{"compound": "Ga1 N1", "system": "complex formed by a calcium-on-gallium substitution and a nitrogen vacancy (CaGa–VN), charge +1, spin 1/2, about Cs symmetry, nucleus: Ga with 4 N at 1.92 to 1.98 Å, 3.02 Å from the atom with the most spin, mean of 2 alike", "method": "HSE06 hybrid DFT", "quadrupole coupling eQVzz/h of ⁶⁹Ga [MHz]": 12.3, "field-gradient asymmetry η": 0.66, "net spin on the atom (in its Voronoi cell) [electrons]": 0.004, "net s spin on the atom (in its PAW sphere) [electrons]": 0.001, "net p spin on the atom (in its PAW sphere) [electrons]": 0.002, "net d spin on the atom (in its PAW sphere) [electrons]": 0.001}